transition-state theory on r2SCAN+rVV10 gives the reaction Mo(CO)6 → Mo(CO)5* + CO* at a full inhibitor layer of trichloro(propyl)silane (bound by Si(nPr)Cl3 → SiC3H7Cl2* + Cl*; 1.7 per nm²), less one molecule per cell, on TiN(100) (clean surface) (A = 1.78 nm², P = 10 Pa) (remark: not checked against measurements; its electronic state is in doubt; with estimated vibrations) an activation energy for reaction out of the adsorbed state from the Arrhenius equation at 250 °C of 0.86 eV, a log10(ν / s⁻¹) of the reaction out of the adsorbed state at 250 °C of 13.1, a log k (base 10, k in s⁻¹) for the surface reaction from the adsorbed state at 250 °C of 4.8, a log10 of the back-reaction rate constant in s⁻¹ at 250 °C of 11.6 and a log10(r_fwd / s⁻¹) per site at 250 °C, reverse reaction neglected of 2.7. transition-state theory on rev-vdW-DF2//r2SCAN+rVV10 predicts that the reaction Ru(tmm)(CO)3 → C7H5O3Ru* + H* (by C-H scission; Ru(tmm)(CO)3 = tricarbonyl(trimethylenemethane)ruthenium) at a full inhibitor layer of 1,3-dimethylimidazol-2-ylidene (bound by IMe → C5H7N2* + ½ H2; 3.8 per nm²), less one molecule per cell, on bare Ru(0001) surface (A = 1.57 nm², P = 10 Pa) (remark: not checked against measurements; the top may be a constrained point on the way into the layer; with estimated vibrations) has an activation energy for reaction out of the adsorbed state from the Arrhenius equation at 250 °C of 0.65 eV, a log k (base 10, k in s⁻¹) for the surface reaction from the adsorbed state at 250 °C of 6.2, a log10 of the back-reaction rate constant in s⁻¹ at 250 °C of 5.5 and a log10 of the probability of reaction per gas-surface collision at 250 °C of -5.7. transition-state theory on r2SCAN+rVV10 predicts that the reaction Ru(tmm)(CO)3 → Ru(tmm)(CO)2* + CO* (Ru(tmm)(CO)3 = tricarbonyl(trimethylenemethane)ruthenium) on W(110)-(2×1)-O (0.5 ML, threefold hollow sites) (A = 1.13 nm², P = 10 Pa) (remark: this method missed its lab check on sticking probabilities; a bond of the adsorbed molecule is much longer than in the gas; a lower path may exist; a lower, reacted state exists; the saddle may be that of another motion) has an activation energy for reaction out of the adsorbed state from the Arrhenius equation at 250 °C of 0.28 eV, a log10(ν / s⁻¹) of the reaction out of the adsorbed state at 250 °C of 13.0, a log k (base 10, k in s⁻¹) for the surface reaction from the adsorbed state at 250 °C of 10.2 and a log10(r_fwd / s⁻¹) per site at 250 °C, reverse reaction neglected of 4.2. transition-state theory on optB88-vdW//r2SCAN+rVV10 gives the reaction O-H* + Hf(OiPr)4 → O-Hf(OiPr)3* + iPrOH (Hf(OiPr)4 = tetraisopropoxohafnium) at a full inhibitor layer of bis(dimethylamino)dimethylsilane (bound by SiMe2(NMe2)2 + H* → SiC4H12N* + C2H7N; 1.7 per nm²) on amorphous HfO2 with 6.7 OH per 100 Å² of surface (A = 1.19 nm², P = 10 Pa) (remark: not checked against measurements; a surface atom is drawn up, over an unknown barrier; crowded by its periodic images; from a constrained structure, not a true saddle; one patch of a glass that a learned potential made; the top may be a constrained point on the way into the layer; with estimated vibrations) an activation energy for reaction out of the adsorbed state from the Arrhenius equation at 250 °C of 1.27 eV and a log k (base 10, k in s⁻¹) for the surface reaction from the adsorbed state at 250 °C of -0.9. transition-state theory on optB88-vdW//r2SCAN+rVV10 gives the reaction HfCp2Me2 → Hf(C5H5)2Me* + Me* (HfCp2Me2 = bis(cyclopentadienyl)dimethylhafnium) at a full inhibitor layer of 3-hexyne (bound by hexyne → C6H9* + ½ H2; 2.7 per nm²) on bare Cu(111) surface (A = 1.48 nm², P = 10 Pa) (remark: not checked against measurements; from a constrained structure, not a true saddle; the inhibitors move aside, over an unknown barrier; with estimated vibrations) an activation energy for reaction out of the adsorbed state from the Arrhenius equation at 250 °C of 1.57 eV, a log k (base 10, k in s⁻¹) for the surface reaction from the adsorbed state at 250 °C of -3.1 and a log10(r_fwd / s⁻¹) per site at 250 °C, reverse reaction neglected of -10.7. transition-state theory on rev-vdW-DF2//r2SCAN+rVV10 predicts that the reaction O-H* + Cu(hfac)2 → O-Cu(hfac)* + Hhfac (Cu(hfac)2 = bis(hexafluoroacetylacetonato)copper) on amorphous SiO2 with 4.1 OH per 100 Å² of surface (A = 2.90 nm², P = 10 Pa) (remark: this method missed its lab check on sticking probabilities; one patch of a glass that a learned potential made; the slab has a lower form) has an activation energy for reaction out of the adsorbed state from the Arrhenius equation at 250 °C of 0.78 eV, a log k (base 10, k in s⁻¹) for the surface reaction from the adsorbed state at 250 °C of 4.4 and a log10 of the probability of reaction per gas-surface collision at 250 °C of -5.0. transition-state theory on rev-vdW-DF2//r2SCAN+rVV10 gives the reaction Ru(cymene)* + H2 → RuH(cymene)* + H* (with that H on an atom that held the fragment) on amorphous MoO3 with 4.1 OH per nm² (a model of molybdenum's native oxide), carrying the product of Ru(cymene)(chd) → Ru(cymene)* + chd (A = 1.46 nm², P = 10 Pa) (remark: not checked against measurements; a lower path may exist; from a constrained structure, not a true saddle; includes a rearrangement of the surface; one patch of a glass that a learned potential made; the precursor's own reaction is doubtful; with estimated vibrations) an activation energy for reaction out of the adsorbed state from the Arrhenius equation at 250 °C of 0.24 eV, a log k (base 10, k in s⁻¹) for the surface reaction from the adsorbed state at 250 °C of 11.9 and a log10(r_fwd / s⁻¹) per site at 250 °C, reverse reaction neglected of 2.9. transition-state theory on ωB97M-V//r2SCAN+rVV10 gives the reaction N-H* + RuCp2 → N-Ru(C5H5)* + CpH (RuCp2 = bis(cyclopentadienyl)ruthenium) on amorphous Si3N4 with 4.3 F and 4.3 NH per nm² (1.16 nm² cell, gas at 10 Pa) (remark: r2SCAN+rVV10 missed its lab check on sticking probabilities; a higher saddle may lie on the way; its edge-sharing tetrahedra may be unusually reactive; one patch of a glass that a learned potential made; the slab has a lower form) an activation energy for reaction out of the adsorbed state from the Arrhenius equation at 250 °C of 2.73 eV, a log k (base 10, k in s⁻¹) for the surface reaction from the adsorbed state at 250 °C of -13.5, a log10 of the back-reaction rate constant in s⁻¹ at 250 °C of 3.9 and a log10(r_fwd / s⁻¹) per site at 250 °C, reverse reaction neglected of -19.6.